According to r2SCAN, Pt in Fm-3m has a density of states within about 0.2 eV of the Fermi level of 1.792 states/eV per atom and a mean Fermi velocity of 4.224 10⁵ m/s.

At the PBEsol level, monoclinic Sr3Zr3Co2Ni2 in Cm (+1% biaxial strain in the (100) plane, other dimensions held) shows a density of states within about 0.2 eV of the Fermi level of 0.977 states/eV per atom, an energy relative to the unstrained cell of 1.212 meV/atom and a mean in-plane stress, positive in tension of 1.004 GPa.

According to RPBE, TaMo5 in P2/m has a density of states within about 0.2 eV of the Fermi level of 0.510 states/eV per atom.

At the revTPSS level, SnSSe in R3m (on the lattice of WSSe) shows a density of states within about 0.2 eV of the Fermi level of 0.565 states/eV per atom and a mean Fermi velocity of 7.365 10⁵ m/s.

At the PBE level, hexagonal YCo4Ni in P-6m2 (+4.5% shear strain between [11-20] and [0001]) shows a density of states within about 0.2 eV of the Fermi level of 1.360 states/eV per atom, a spin polarisation near the Fermi level of -74.63 %, a largest spin moment on one atom of 1.517 μB, an energy relative to the unstrained cell of 3.493 meV/atom and a shear stress of 1.927 GPa.

According to PBEsol, orthorhombic Ni5Al3 in Cmmm (-2% biaxial strain in the (001) plane) (remark: doubtful: the k-mesh, or the interpolation on it, may be too coarse) has a density of states within about 0.2 eV of the Fermi level of 0.484 states/eV per atom.

At the PBEsol level, FeB-type titanium monosilicide in Pnma (+1.2% biaxial strain in the (100) plane) shows a density of states within about 0.2 eV of the Fermi level of 0.320 states/eV per atom.

According to PBE, monoclinic PtPd3Ge4 in Pm (-1% biaxial strain in the (001) plane) has a density of states within about 0.2 eV of the Fermi level of 0.328 states/eV per atom, an energy relative to the unstrained cell of 1.713 meV/atom and a mean in-plane stress, positive in tension of -1.540 GPa.